When the (100) surface of CoSn4 (space group P4/nbm) (9.3 Å film) is calculated with DFT (r2SCAN), the density of states within about 0.2 eV of the Fermi level is 0.643 states/eV per atom.

When Al$_{3}$Ga$_{2}$PdMg$_{3}$ (space group P$\bar{6}$2m, No. 189) is calculated with DFT (PBEsol), the density of states within about 0.2 eV of the Fermi level is 0.339 states/eV per atom.

We ran DFT (PBEsol) on the (110) Ir$_{8}$Nb surface (space group I4/mmm, No. 139) (11.6 Å thick) and found that its density of states within about 0.2 eV of the Fermi level is 1.119 states/eV per atom.

We ran DFT (PBEsol) on the (010) NiPdGe$_{2}$ surface (space group P2$_{1}$/m, No. 11) (3.5 Å thick) and found that its density of states within about 0.2 eV of the Fermi level is 0.611 states/eV per atom.